PBEsol run on CaY2Ru in P4/mmm finished: lowest optical phonon at the zone centre (negative if imaginary) = 71.17 cm⁻¹, resistivity from phonons at 300 K (in the basal plane) = 19.38 μΩ cm, resistivity from phonons at 300 K (along c) = 13.86 μΩ cm, electron-phonon coupling constant λ = 0.128, electrons' mean free path at 300 K = 14.10 nm
PET-OMAD-S (machine-learned potential) run on In8P5Sb3 in Pm finished: lowest optical phonon at the zone centre (negative if imaginary) = 23.86 cm⁻¹
GAM run on ZnCrF6 in R-3, +2.4% uniaxial strain along [0001] finished: lowest optical phonon at the zone centre (negative if imaginary) = 101.4 cm⁻¹
PBEsol run on Li2AlIrO4 in P2/m, -1% biaxial strain in the (100) plane finished: lowest optical phonon at the zone centre (negative if imaginary) = 150.2 cm⁻¹, mean electronic relative permittivity = 4.514, long-wavelength refractive index (mean over directions) = 2.125
PET-OMat-S+D3(BJ) (machine-learned potential) run on germania in P21/c finished: lowest optical phonon at the zone centre (negative if imaginary) = 34.25 cm⁻¹
HISS run on Ti4N in Cmmm finished: lowest optical phonon at the zone centre (negative if imaginary) = 111.8 cm⁻¹
PBEsol run on In2GaAlP4 in I-4 finished: lowest optical phonon at the zone centre (negative if imaginary) = 77.57 cm⁻¹, mean lattice thermal conductivity at 300 K = 30.45 W/(m K), lattice thermal conductivity across the c axis at 300 K = 31.25 W/(m K), lattice thermal conductivity along the c axis at 300 K = 28.85 W/(m K), mean lattice thermal conductivity at 300 K with a single isotope of each element = 30.68 W/(m K)
r2SCAN run on NaAg3ZrSe4 in P-43m finished: lowest optical phonon at the zone centre (negative if imaginary) = 34.16 cm⁻¹, mean electronic relative permittivity = 5.223, long-wavelength refractive index (mean over directions) = 2.285, birefringence (extraordinary less ordinary index) = 0.000
r2SCAN run on Ga3NO3 in R-3m finished: lowest optical phonon at the zone centre (negative if imaginary) = 82.48 cm⁻¹, mean lattice thermal conductivity at 300 K = 16.56 W/(m K), lattice thermal conductivity across the c axis at 300 K = 16.20 W/(m K), lattice thermal conductivity along the c axis at 300 K = 17.27 W/(m K), mean lattice thermal conductivity at 300 K with a single isotope of each element = 16.72 W/(m K)
PBEsol+D3(BJ)-ATM run on CsAgMgTe2 in I-4m2 finished: lowest optical phonon at the zone centre (negative if imaginary) = 51.39 cm⁻¹, mean electronic relative permittivity = 6.666, long-wavelength refractive index (mean over directions) = 2.582, birefringence (extraordinary less ordinary index) = -0.092
PBEsol run on Ca2InGaN2 in P4mm, at 9 GPa finished: lowest optical phonon at the zone centre (negative if imaginary) = 119.2 cm⁻¹
PBEsol run on copper aluminum ditelluride in I-42d finished: lowest optical phonon at the zone centre (negative if imaginary) = 57.20 cm⁻¹
PBEsol run on MoCd4 in Im-3m finished: lowest optical phonon at the zone centre (negative if imaginary) = 31.73 cm⁻¹
PBEsol run on Cu2AlTlSe4 in I-4 finished: lowest optical phonon at the zone centre (negative if imaginary) = 52.78 cm⁻¹, mean lattice thermal conductivity at 300 K = 3.777 W/(m K), lattice thermal conductivity across the c axis at 300 K = 3.931 W/(m K), lattice thermal conductivity along the c axis at 300 K = 3.468 W/(m K), mean lattice thermal conductivity at 300 K with a single isotope of each element = 3.800 W/(m K)
MACE-MPA-0 (machine-learned potential) run on CdZnSSe in R3m finished: lowest optical phonon at the zone centre (negative if imaginary) = 26.37 cm⁻¹
PBEsol run on Sn6O in P-31m finished: lowest optical phonon at the zone centre (negative if imaginary) = -146.1 cm⁻¹
r2SCAN run on V5Ru in Cmmm, +1.5% biaxial strain in the (100) plane finished: lowest optical phonon at the zone centre (negative if imaginary) = 208.2 cm⁻¹
vdW-DF3-opt2 run on wurtzite indium arsenide in P63mc, +2% uniaxial strain along [11-20] finished: lowest optical phonon at the zone centre (negative if imaginary) = 36.34 cm⁻¹
PBEsol run on aluminum antimonide in P42/mnm finished: lowest optical phonon at the zone centre (negative if imaginary) = 11.62 cm⁻¹
HSE06 run on MgHfPtZn in F-43m finished: lowest optical phonon at the zone centre (negative if imaginary) = 92.18 cm⁻¹
MACE-MPA-0 (machine-learned potential) run on Ga3Al2P4Bi in R3m finished: lowest optical phonon at the zone centre (negative if imaginary) = 34.85 cm⁻¹
r2SCAN run on InAl5P4As2 in P3m1, on the lattice of InAl5P4Sb2 finished: lowest optical phonon at the zone centre (negative if imaginary) = 43.84 cm⁻¹
MACE-MPA-0 (machine-learned potential) run on CdHg2BeTe4 in I-4 finished: lowest optical phonon at the zone centre (negative if imaginary) = 28.50 cm⁻¹
PET-OMAD-S (machine-learned potential) run on Pb4CdSe5 in R-3m finished: lowest optical phonon at the zone centre (negative if imaginary) = 32.32 cm⁻¹, mean lattice thermal conductivity at 300 K = 1.005 W/(m K), lattice thermal conductivity across the c axis at 300 K = 0.963 W/(m K), lattice thermal conductivity along the c axis at 300 K = 1.088 W/(m K), mean lattice thermal conductivity at 300 K with a single isotope of each element = 1.006 W/(m K)